Simulation summary

K$_4$Pd$_2$S$_3$O$_3$ (space group Cm); r2SCAN+rVV10; enthalpy of mixing ΔH$_{mix}$ from the C2/m end members K$_2$PdO$_3$ and K$_2$PdS$_3$ 90.36 meV per atom
K4Pd2SO5 (space group Cm); optPBE-vdW (remark: doubtful: the cell and its end members may not have kept one structure); enthalpy of mixing ΔH$_{mix}$ from the C2/m end members K$_2$PdO$_3$ and K$_2$PdS$_3$ 53.02 meV per atom